Na2Cu2ThTe4 (space group C2/m); HSE06; calculated band gap E_g 0.85 eV